formula; space group; system; functional; remark; result; experiment
cubic CoFe2O4 (cobalt ferrite); Fd-3m, cubic; -2% (001) biaxial strain; DFT-PBEsol; -; "crystallographic density Dx 6.065 g/cm3; mean nearest-neighbour distance 1.893 Å; shortest Co nearest-neighbour distance 1.884 Å; longest Co bond length in the first coordination shell 1.884 Å; lattice strain Δd/d0 of the (001) planes 2.700 %"; unstrained CoFe2O4 (inverse spinel, Fd-3m): density = 5.29 g/cm³ (298 K, X-ray density)
orthorhombic SnCsClI2; Pmmm, orthorhombic; -; DFT-PBEsol; -; "crystallographic density Dx 4.421 g/cm3; mean nearest-neighbour distance 3.160 Å; unit-cell parameter a 4.514 Å; lattice constant b 5.433 Å; c-axis length 8.283 Å; mean distance d_avg of the 2 nearest atoms from the Sn site 2.717 Å"; -
monoclinic VWO4; Pc, monoclinic; -; DFT-PBEsol; -; "crystallographic density Dx 7.988 g/cm3; mean nearest-neighbour distance 1.918 Å; unit-cell parameter a 5.447 Å; lattice constant b 4.733 Å; c-axis length 5.518 Å; conventional-cell β 119.1 degrees"; -
monoclinic ordered RuGe0.25Si0.75; P21, monoclinic; -; DFT-PBE; -; "crystallographic density Dx 8.551 g/cm3; mean nearest-neighbour distance 2.410 Å; unit-cell parameter a 6.725 Å; lattice constant b 4.776 Å; c-axis length 6.786 Å; conventional-cell β 90.02 degrees"; -
Hg2SeTe; P3m1; -; DFT-PBE; -; "crystallographic density Dx 7.447 g/cm3; mean nearest-neighbour distance 2.760 Å; unit-cell parameter a 4.572 Å; c-axis length 7.488 Å; mean distance d_avg of the 4 nearest atoms from the Hg site 2.804 Å"; -
PdAuSn8; C222; -; DFT-PBEsol; -; "crystallographic density Dx 8.608 g/cm3; mean nearest-neighbour distance 2.794 Å"; -
orthorhombic PbTiO3 (lead(II) titanate); Amm2, orthorhombic; -; DFT-PBE; -; "crystallographic density Dx 7.755 g/cm3; mean nearest-neighbour distance 1.985 Å; unit-cell parameter a 3.909 Å; lattice constant b 5.686 Å; c-axis length 5.839 Å; mean distance d_avg of the 6 nearest atoms from the Ti site 2.027 Å"; PbTiO3 (P4mm): density = 7.9 g/cm³ (single crystal)
hexagonal MnN (manganese mononitride); P63/mmc, hexagonal; -; DFT-PBEsol; not the ground state; "crystallographic density Dx 7.195 g/cm3; mean nearest-neighbour distance 2.000 Å; unit-cell parameter a 2.741 Å; c-axis length 4.890 Å; shortest Mn nearest-neighbor distance 2.000 Å"; -
monoclinic Al3Y2B3N8; Pm, monoclinic; -; DFT-r2SCAN; -; "crystallographic density Dx 4.082 g/cm3; mean nearest-neighbour distance 1.743 Å; unit-cell parameter a 5.573 Å; lattice constant b 3.070 Å; c-axis length 9.588 Å; conventional-cell β 90.51 degrees"; -
trigonal AlGaInSb3; P3m1, trigonal; -; DFT-PBE; -; "crystallographic density Dx 4.954 g/cm3; mean nearest-neighbour distance 2.720 Å; unit-cell parameter a 4.500 Å; c-axis length 11.03 Å; mean distance d_avg of the 4 nearest atoms from the Sb site 2.757 Å"; -
cubic barium metastannate; Pm-3m, cubic; under uniaxial strain of +1% in the [001] direction; DFT-r2SCAN; -; "crystallographic density Dx 7.101 g/cm3; mean nearest-neighbour distance 2.239 Å; shortest O nearest-neighbour distance 2.063 Å; longest O bond length in the first coordination shell 2.088 Å; average strain perpendicular to the loading direction -0.231 %"; unstrained BaSnO3 (cubic, Pm-3m): density = 7.24 g/cm³ (298 K)
trigonal ordered Sn0.5Ge0.5O2; P321, trigonal; -; DFT-r2SCAN; -; "crystallographic density Dx 3.448 g/cm3; mean nearest-neighbour distance 1.815 Å; unit-cell parameter a 5.367 Å; c-axis length 9.860 Å; mean distance d_avg of the 4 nearest atoms from the Ge site 1.742 Å"; -